1. InTi4N3 (No. 194): r²SCAN lattice mismatch strain on ZnO(0001) (best symmetry-preserving match) 7.1 %, minimum matching area on ZnO(0001) within 2% lattice mismatch 145 Å², ε_misfit for the best simple lattice match to ZnO(0001) without symmetry breaking 7.1 %, lattice mismatch strain with the ZnO(0001) substrate at the best simple match 7.1 %